Simulation summary

## hydroxylated monoclinic HfO2(-111) with 2.3×10¹⁴ cm⁻² terminal and 2.3×10¹⁴ cm⁻² bridging OH groups, reaction O-H* + O-Hf(NMe2)3* → (O)2Hf(NMe2)2* + HNMe2 (later ligand exchange; following O-H* + Hf(NMe2)4 → O-Hf(NMe2)3* + HNMe2; the grafted Hf is bonded to two O of the surface), surface supercell of 1.31 nm²
rev-vdW-DF2//r²SCAN+rVV10 results
remark: not checked against measurements
reaction energy (to the separated products): 1.58 eV
reaction energy (to the separated products, at the best site found): 0.95 eV
reaction energy (to the adsorbed products, before desorption): 0.52 eV
desorption energy of the gaseous product: 1.06 eV

## reaction Mo(C6H6)* + O* → Mo* + cyclo[CH(O)CHCHCHCHCH]* on Mo(110)
optB88-vdW//rev-vdW-DF2 results
remark: the same calculation in rev-vdW-DF2 missed its lab check; only an estimate, as no saddle converged
activation barrier from the separately adsorbed reactants: 1.93 eV

## Pt in place of one Si atom 0.6 Å below the Co/Si-terminated CoSi(100) surface
rev-vdW-DF2 results
height of Pt above the clean surface's top atoms: -0.52 Å
displacement of Pt from the lattice site: 0.13 Å
distance from Pt to the nearest Co: 2.40 Å
distance from Pt to the nearest Si: 2.57 Å
Bader charge of Pt: -0.65 e
largest displacement of a host atom: 0.18 Å

## CoSi2 (Fm-3m, no. 225)
RPBE results
remark: not checked against measurements
Schottky defect formation energy per formula unit (defects far apart): 4.83 eV
antisite pair formation energy (defects far apart): 2.77 eV
Co Frenkel pair formation energy (defects far apart): 1.37 eV
Si Frenkel pair formation energy (defects far apart): 4.35 eV

## gas-phase dissociative ionization e⁻ + Ge(CH2tBu)Cl3 → Ge(CH2tBu)Cl2⁺ + Cl + 2 e⁻
PBE0-D3(BJ)//ωB97X-D3(BJ) results
remark: not checked against measurements
thermochemical threshold energy at 0 K: 11.16 eV

## monolayer MoS2 with 1.4 × 10¹⁴ cm⁻² of adsorbed fluorine, reaction 1/2 F2(g) → F(surface), cell area 1.40 nm²
HSE06//r²SCAN+rVV10 results
remark: not checked against measurements
mean reaction energy (from zero up to this coverage): -0.72 eV

## a-InGaO (In:Ga = 1:1), Ga atom (bonded to 5 O at 1.84 to 2.18 Å), defect-free quenched configuration #1
DFT-r2SCAN results
remark: such values missed their lab check; a learned potential made the glass
quadrupole coupling C_Q of ⁷¹Ga: -15.3 MHz
field-gradient asymmetry η: 0.50

## amorphous Ta2O5 with 4.7 OH per nm², reaction O-H* + HfCl4 → O-HfCl3* + HCl (first ligand exchange), 1.27 nm² cell
HSE06-D3(BJ)//r²SCAN+rVV10 results
remark: not checked against measurements; one patch of a glass that a learned potential made
adsorption energy before reaction (negative if bound): -2.30 eV
reaction energy (from the separated reactants to the separated products, at the best site found): -1.72 eV
reaction energy (from the separated reactants to the adsorbed products, before desorption): -2.04 eV

## interstitial Rh in a-SiN:H with 20 at.% H, Fermi energy at midgap
PBEsol on r²SCAN geometries results
remark: not checked against measurements; the glass is a bond-switching model; no lower charge was tried
most stable charge state: -1 e

## gaseous SnO(OH)2, name: dihydroxooxotin
ωB97M-V//ωB97X-D3(BJ) results
remark: not checked against measurements
vertical ionization energy: 10.04 eV
adiabatic ionization energy: 9.59 eV
vertical electron affinity: 0.92 eV
adiabatic electron affinity: 2.20 eV

## aqueous reaction of water with the GaP model cluster Ga(OH)2(H2O)-PH2 that breaks the Ga–P bond, 2 extra explicit H2O, pure water, hydrolysis reaction
ωB97M-V/SMD//B3LYP-D4 results
remark: this method missed its lab check; the metal has fewer neighbors than in many solids, so may react far more easily than its film; the metal may hold too few waters; ωB97M-V's barriers on metals are below measured ones
gas-phase electronic part of the Gibbs energy barrier at 25 °C: 92.9 kJ/mol
continuum solvation part of the Gibbs energy barrier at 25 °C: -10.5 kJ/mol
zero-point part of the Gibbs energy barrier at 25 °C: -13.7 kJ/mol
thermal enthalpy part of the Gibbs energy barrier at 25 °C: -1.4 kJ/mol
entropic (-TΔS) part of the Gibbs energy barrier at 25 °C: 3.2 kJ/mol

## 4H-CSi, magnesium interstitial, 4H phase, 1 × 10^20 cm^-3 of defects with charge +2, ignoring scattering by free carriers, mean over crystal directions
HSE06 (partly with r²SCAN force constants) + T-matrix and Boltzmann transport results
remark: the same calculation in r2SCAN missed its lab check on dopants that give free carriers; the defect's scattering is probably a little low; from a small supercell, whose images affect the defect strongly
lattice thermal conductivity at 300 K (free paths limited by boundaries to 20 nm): 24.3 W/(m K)
lattice thermal conductivity at 300 K (free paths limited by boundaries to 100 nm): 55.9 W/(m K)
lattice thermal conductivity at 300 K (free paths limited by boundaries to 1000 nm): 133 W/(m K)

## wurtzite ZnS, stress-free
r²SCAN+rVV10 results
mean Bader charge of Zn: 0.97 e
mean Bader charge of S: -0.97 e

## Pca2₁ ZrO2 with 6.25% Y on cation sites, compensated by vacancies on 1.56% of O sites, (001) film, 0% biaxial strain, Zr30Y2O63 SQS cell, homogeneous polarization switching with polar and spacer layers interchanged
r²SCAN+rVV10 results
volume per cation site (at the transition state): 34.28 Å³
computed band gap (at the transition state): 4.0 eV

## Hf5NiSn3 (P63/mcm)
DFT-r2SCAN results
lattice constant a: 8.541 Å
lattice constant c: 5.781 Å

## gas-phase reaction AlH2(OiPr) → AlH + iPrOH
PBE0-D3(BJ) results
magnitude of the transition state's imaginary frequency: 1511 cm-1
Al-H distance in the transition state (breaking bond): 1.723 Å
Al-O distance in the transition state (breaking bond): 1.832 Å
O-H distance in the transition state (forming bond): 1.307 Å

## bare (0001)-oriented β-Si3N4 surface, Zn atom (in C2H5Zn; bonded to C, and to 3 N and Si of the surface) of reacted ZnEt2 (split into C2H5Zn (on N and Si) and C2H5 (on Si)), adsorbed at an areal density of 0.67/nm²
HSE06 ΔSCF on r²SCAN+rVV10 geometries results
remark: its lab check passed, but had no case like this; the surface is metastable, as it has a lower form; its calibration, in a metal, may not carry over; other products may be lower; less sure, as electrons probably drifted into a level that the hole pulls down
core-level Zn 2p3/2 binding energy (from the vacuum level of the adsorbate-free surface, calibrated to one measured line): 1028.70 eV

## AlTi (P4/mmm, no. 123), one O atom captured by the Ti monovacancy
PBEsol on rescaled r²SCAN geometries results
remark: not checked against measurements; run without spin, though r2SCAN would give the crystal moments
log10 of the vacancies per host atom needed to trap half of the O (100 °C): -6.8
log10 of the vacancies per host atom needed to trap half of the O (400 °C): -4.2
log10 of the vacancies per host atom needed to trap half of the O (800 °C): -2.9

## reaction TeOCl2(g) + e⁻ → TeOCl⁺(g) + Cl(g) + 2e⁻
ωB97M-V//ωB97X-D3(BJ) results
remark: not checked against measurements
thermochemical threshold energy at 0 K: 11.80 eV

## gas-phase dissociative ionization e⁻ + 1,4-C6H4(NH2)2 → C6H7N2 (SMILES [NH]c1ccc(N)cc1) + H⁺ + 2 e⁻, parent molecule: 1,4-diaminobenzene
B2GP-PLYP-D3(BJ)//ωB97X-D3(BJ) results
remark: this method's mean absolute error is over its lab check's limit; spin-contaminated
thermochemical threshold energy at 0 K: 17.32 eV

## organosilicate glass (SiCOH) with 25% of its bridges as Si-CH2-Si (Si32C16O48H32 model), reaction Si-O + HBr → Si-Br + H-O of one molecule with one Si-O bond, at one 1.64 Å bond picked for a low transition state, with the attacked Si bonded to 3 O and 1 C, and the leaving O to 2 Si at an angle of 135° to the bond, before the molecule comes
r²SCAN+rVV10 results
remark: the glass is a bond-switching model
Bader charge of the attacked Si: 3.15 e
Bader charge of the leaving O: -1.64 e

## free-standing brookite TiO2 nanosheet with (100) faces and 6 cation layers, 4 adsorbed H2O per face per 28 Å² surface unit cell, indices based on a 9.2 × 5.4 × 5.1 Å unit cell
r²SCAN+rVV10 results
remark: not checked against measurements
mean bond length in cation layer 1 (counted from the surface, mean of both faces): 1.925 Å
mean bond length in cation layer 2 (counted from the surface, mean of both faces): 1.944 Å
mean bond length in cation layer 3 (counted from the surface, mean of both faces): 1.944 Å

## breakdown of CHC already adsorbed on Al-terminated RuAl(100) into CH* and adsorbed C
harmonic transition-state theory on RPBE//rev-vdW-DF2 results
log10 of the forward rate constant in s⁻¹ (200 °C): -5.9
log10 of the forward rate constant in s⁻¹ (300 °C): -2.6
log10 of the forward rate constant in s⁻¹ (400 °C): -0.3
log10 of the backward rate constant in s⁻¹ (300 °C, per site at unit coverages): 4.1

## C2H3O3⁻ = C2H2O3²⁻ + H⁺ in water, ligand, in any protonation state: glycolate
PBE0-D3(BJ)/SMD//B3LYP-D4 with no outer waters and a literature proton hydration energy results
remark: the same calculation in ωB97M-V/SMD missed its lab check; the method's mean absolute error on like measurements is 3.8 log units
pKa at 25 °C: 28.3

## isolated slab with 4 metal-atom layers built from bulk P42/nmc Hf0.5Zr0.5O2 in the (110) orientation, indexed with a = 3.6 Å, b = 3.6 Å, c = 5.2 Å, alternating Hf/Zr layers, coverage of 2 H2O per 26 Å² surface cell on each side
HSE06 on r²SCAN+rVV10 geometries results
remark: not checked against measurements; the bare film was held to its symmetry; sensitive to the arrangement of H
change in ionisation energy from the bare film (from the bulk band edge, mean of both faces): -2.44 eV

## formation of acac* and O* from CH3C(O)2CHC(CH3)O* on the (10-11) surface of Ru, acac: acetylacetonate
rev-vdW-DF2 results
C-O distance in the transition state (breaking bond): 1.94 Å
magnitude of the transition state's imaginary frequency (rigid slab): 274 cm-1
net Bader charge on the adsorbate in the transition state: -1.51 e
zero-point correction to the forward barrier: -0.05 eV

## clean Ge(001)-2×1, reaction SiH3CH3(g) → SiH2CH3* + H* (dissociative adsorption) at the two atoms of one dimer (bare Ge and bare Ge), 2.56 nm² cell
rev-vdW-DF2//r²SCAN+rVV10 results
remark: r2SCAN+rVV10 missed its lab check on barriers
activation barrier (from the adsorbed state): 0.69 eV
transition-state energy (relative to the separated reactants): 0.31 eV
reverse barrier: 1.54 eV
overall barrier (largest rise from any state to a later one): 0.69 eV

## SiCl(PH3)⁻ formation by electron attachment to gas-phase SiCl2(PH3) with loss of a neutral chlorine atom
CCSD(T)//ωB97X-D3(BJ) results
remark: not checked against measurements; a ground state's spin is unsure
thermochemical threshold energy at 0 K: 3.21 eV

## thermal ALD of RuSi on Ru/Si-terminated CsCl-type RuSi(110) from RuF5, then Si2H6, doses: 10 Pa for 2 s then 100 Pa for 10 s, with 5 s purges
a mean-field microkinetic model on optB88-vdW//rev-vdW-DF2 (worse than guessing on published processes) results
remark: this model missed its lab check; saturation is unsure, as dense layers rebuild the surface; self-limited growth, off the film's composition; the amount may depend on the film's assumed reach
net Ru growth per cycle (400 °C): 1.3 atoms/nm²
net Si growth per cycle (400 °C): 1.9 atoms/nm²

## N dangling bond (backed by three Ga) near the interface of Al2SiO5 on GaN(0001), 1.1 Å into the GaN from interface 2, the N face, (000-1), of GaN against Al2SiO5, total charge 0, reaction: N• + H2 → N-H + H
HISS results
remark: one path at one site in one model; the released atom ends up bonded, not free; a doubtful saddle; no saddle lies above both ends; not checked against measurements
reverse barrier: 0.96 eV

## native oxide of tungsten, modeled as amorphous WO3 with 4.1 OH per nm², tricarbonyl(trimethylenemethane)ruthenium adsorbed on a full inhibitor layer of trimethoxy(propyl)silane (bound by Si(nPr)(OMe)3 + H* → SiC5H13O2* + CH4O; 2.0 per nm²), less one molecule per cell,, supercell area of 1.46 nm²
HSE06-D3(BJ)//r²SCAN+rVV10 results
remark: not checked against measurements; one patch of a glass that a learned potential made
molecular adsorption energy (negative if bound): -0.88 eV

## appearance of O⁺ from gaseous SnO2 under electron impact (co-products: SnO + 2 e⁻)
PBE0-D3(BJ)//ωB97X-D3(BJ) results
remark: not checked against measurements
thermochemical threshold energy at 0 K: 16.18 eV